First-principles data

According to DFT (r2SCAN), MgAl2S4 (magnesium thioaluminate) (I-4) has an α_V K_T (r2SCAN, 300 K) of 0.81 MPa/K and a relaxation strength for thermoelastic damping (TED) at 300 K from r2SCAN of 2.88 parts per thousand. According to DFT (r2SCAN), beta-beryllium monoxide has an α_V K_T (r2SCAN, 300 K) of 2.79 MPa/K. According to DFT (r2SCAN), BNTi2 (Cmcm) has an α_V K_T (r2SCAN, 300 K) of 4.24 MPa/K. At the DFT (r2SCAN) level, PbBiO2I (lead bismuth oxyiodide) (Cmcm) shows an α_V K_T (r2SCAN, 300 K) of 2.39 MPa/K and a r2SCAN adiabatic barocaloric coefficient dT/dp at 300 K of 10.7 K/GPa.